Simulation summary

formula  symmetry  case  functional  remark  result
Ti8C5  R-3m  -  LAK  -  density of electronic states g(E) within roughly 0.4 eV on either side of the Fermi level 0.454 states/eV per atom
TiNb2N3  Cmcm  -  PBEsol  -  density of electronic states g(E) within roughly 0.4 eV on either side of the Fermi level 0.371 states/eV per atom; VRH shear modulus G 191.1 GPa; polycrystalline Young's modulus (Hill) 479.4 GPa; VRH Poisson's ratio 0.254; vL (polycrystal) 8.751 km s⁻¹; transverse wave speed cT in a polycrystalline solid 5.024 km s⁻¹
Al3ZnC3  R3m  neutral zinc monovacancy, periodic cell with 28 atoms  PBEsol  -  density of electronic states g(E) within roughly 0.4 eV on either side of the Fermi level 0.472 states/eV per atom
NbSiC2  P3m1  phosphorus atom occupying a carbon lattice site (site 5 of 6), substituted fraction x = 1/18  r²SCAN+rVV10  -  density of electronic states g(E) within roughly 0.4 eV on either side of the Fermi level 0.165 states/eV per atom
TlInBi2  Pmma  -  MS2  -  density of electronic states g(E) within roughly 0.4 eV on either side of the Fermi level 0.479 states/eV per atom
VTaSe4  P-6m2  neutral V-on-Ta antisite, under -0.8% of biaxial strain in the (0001) plane, 24-atom cell  LDA  -  density of electronic states g(E) within roughly 0.4 eV on either side of the Fermi level 0.690 states/eV per atom; spin polarization P close to the Fermi level -6.91 %; net spin magnetisation per cell 2.851 μB; largest local spin magnetic moment μ_spin 0.531 μB
La5Sb3  P63/mcm  -  PBE  -  density of electronic states g(E) within roughly 0.4 eV on either side of the Fermi level 1.041 states/eV per atom
hexagonal vanadium diboride  -  -  r2SCAN  -  density of electronic states g(E) within roughly 0.4 eV on either side of the Fermi level 0.370 states/eV per atom
PtPdTe2  Pm  -  PBE  -  density of electronic states g(E) within roughly 0.4 eV on either side of the Fermi level 0.266 states/eV per atom
TaSiC2  R3m  neutral carbon monovacancy (next to 3 Si and 1 Ta), periodic cell with 28 atoms  PBE  doubtful: the average over energy may be far from the value at the Fermi level itself, and can even change the other way  density of electronic states g(E) within roughly 0.4 eV on either side of the Fermi level 0.358 states/eV per atom
AgAl3  Cmmm  Pd substituting for Ag, 1 in 8  LDA  -  density of electronic states g(E) within roughly 0.4 eV on either side of the Fermi level 0.365 states/eV per atom
Sn4Ge5Si5  P1  -  PBE  -  density of electronic states g(E) within roughly 0.4 eV on either side of the Fermi level 0.043 states/eV per atom
Ta2ZrC3  P-3m1  -  SCAN  -  density of electronic states g(E) within roughly 0.4 eV on either side of the Fermi level 0.265 states/eV per atom
NiCoSi4  P4/mmm  neutral nickel monovacancy, -2% biaxial strain in the (001) plane, 24-atom supercell  RPBE  -  density of electronic states g(E) within roughly 0.4 eV on either side of the Fermi level 0.241 states/eV per atom
silicon carbide  P63/mmc  neutral carbon monovacancy, periodic cell with 36 atoms  PBEsol  doubtful  density of electronic states g(E) within roughly 0.4 eV on either side of the Fermi level 0.084 states/eV per atom
Al3CuPt  P3m1  neutral platinum self-interstitial, periodic cell with 30 atoms  LDA  -  density of electronic states g(E) within roughly 0.4 eV on either side of the Fermi level 0.222 states/eV per atom
ordered Ta0.5Nb0.5WC2  P3m1  bismuth atom occupying a niobium lattice site, substituted fraction x = 1/4  PBE  -  density of electronic states g(E) within roughly 0.4 eV on either side of the Fermi level 0.359 states/eV per atom
A15 InNb3  -  -  vdW-DF-C09  -  density of electronic states g(E) within roughly 0.4 eV on either side of the Fermi level 1.330 states/eV per atom
TaTiSi2  P-6m2  -  r²SCAN+D3(BJ)  -  density of electronic states g(E) within roughly 0.4 eV on either side of the Fermi level 0.457 states/eV per atom
Mo3TaS8  P-6m2  chlorine atom occupying a sulfur lattice site (site 4 of 4), substituted fraction x = 1/24  PBE+D3(BJ)  doubtful  density of electronic states g(E) within roughly 0.4 eV on either side of the Fermi level 0.325 states/eV per atom
ordered Nb0.5Ta0.5TiO4  C2/m  -  PBE  doubtful  density of electronic states g(E) within roughly 0.4 eV on either side of the Fermi level 0.453 states/eV per atom; spin polarization P close to the Fermi level 40.48 %
Mo3Ru5  Pmm2  Pb substituting for Mo (next to 4 Mo and 8 Ru), under +3% of biaxial strain in the (001) plane ({10-10} on the underlying hexagonal axes), 1 in 12  optB86b-vdW  -  density of electronic states g(E) within roughly 0.4 eV on either side of the Fermi level 0.972 states/eV per atom
Cu2TlTe2  I4/mmm  -  LDA  -  density of electronic states g(E) within roughly 0.4 eV on either side of the Fermi level 0.382 states/eV per atom
hcp Li  P63/mmc  -  r2SCAN  -  density of electronic states g(E) within roughly 0.4 eV on either side of the Fermi level 0.437 states/eV per atom
Hf6Co3NiSi6  Cm  -  PBEsol  -  density of electronic states g(E) within roughly 0.4 eV on either side of the Fermi level 0.674 states/eV per atom; alloy formation enthalpy from the Cmcm parent compounds Hf3Co2Si3 and Hf3Ni2Si3 1.434 meV per atom
Nb2BiSbS4  P-3m1  -  PBE  doubtful  density of electronic states g(E) within roughly 0.4 eV on either side of the Fermi level 0.275 states/eV per atom
PtHfSe3Te  -  atomically thin sheet  revPBE  doubtful  density of electronic states g(E) within roughly 0.4 eV on either side of the Fermi level 0.174 states/eV per atom
TaMoS4  P-6m2  neutral molybdenum monovacancy, periodic cell with 24 atoms  PBE+D3(BJ)  -  density of electronic states g(E) within roughly 0.4 eV on either side of the Fermi level 0.684 states/eV per atom
ordered Hf0.5Zr0.5N  P-6m2  -  PBE  -  density of electronic states g(E) within roughly 0.4 eV on either side of the Fermi level 0.263 states/eV per atom
ZrTi4N5  C2/m  -  PBEsol  -  density of electronic states g(E) within roughly 0.4 eV on either side of the Fermi level 0.407 states/eV per atom
SnNbS2  P63/mmc  -  r2SCAN  -  density of electronic states g(E) within roughly 0.4 eV on either side of the Fermi level 0.319 states/eV per atom
FePtPdNi  Pmmm  Co substituting for Pt, 12.5% Co  LDA  -  density of electronic states g(E) within roughly 0.4 eV on either side of the Fermi level 0.961 states/eV per atom; spin polarization P close to the Fermi level -48.79 %; net spin magnetisation per cell 37.63 μB; largest local spin magnetic moment μ_spin 3.039 μB